Calculations on orthorhombic Ir4Fe2Cr3 (Immm, no. 71) with r2SCAN+rVV10 (remark: not the ground state; doubtful: the cell and its end members may not have kept one structure) yield an energy of mixing from Fe5Ir4 and Cr5Ir4 in the I4/mmm structure of -5.249 meV/atom.